DFT results

orthorhombic SrAuGa3 [Cmcm, no. 63] / r2SCAN meta-GGA / width of hyperbolic range: 0.00 eV / mean interband ε2 from 800 to 2500 nm: 35